dissociation of adsorbed NHNH into 2 adsorbed NH on the N/Ti-terminated TiN(100) surface / RPBE//rev-vdW-DF2 (remark: not checked against measurements) / surface reaction energy ΔE, each adsorbate in its own cell: -0.38 eV
amorphous Ta2O5 with 4.7 OH per nm², reaction Ru(tmm)(CO)3 → Ru(tmm)(CO)2* + CO (Ru(tmm)(CO)3 = tricarbonyl(trimethylenemethane)ruthenium) at a full inhibitor layer of acetylacetone (enol) (bound by Hacac + OH* → C5H7O2* + H2O; 3.1 per nm²), less one molecule per cell,, 1.27 nm² cell / HSE06-D3(BJ)//r2SCAN+rVV10 (remark: not checked against measurements; one patch of a glass that a learned potential made; the slab has a lower form) / energy of the adsorbed products relative to the separated reactants: 0.35 eV / net reaction energy with reactants and products at infinite separation: 0.53 eV
the reaction (MeCp)* + O* → cyclo[C(CH2)CHCHCHCH]* + OH* on Rh(111) / RPBE//rev-vdW-DF2 (remark: not checked against measurements) / surface reaction energy ΔE, each adsorbate in its own cell: 0.09 eV
bare copper(111), reaction Hf(NMe2)4 → C8H23HfN4* + H* (by C-H scission; Hf(NMe2)4 = tetrakis(dimethylamido)hafnium) at a full inhibitor layer of acetic acid (bound by AcOH → C2H3O2* + ½ H2; 6.7 per nm²), less one molecule per cell,, 1.48 nm² supercell / rev-vdW-DF2//r2SCAN+rVV10 (remark: not checked against measurements; a product has no bond to the surface, and might desorb) / energy of the adsorbed products relative to the separated reactants: 0.36 eV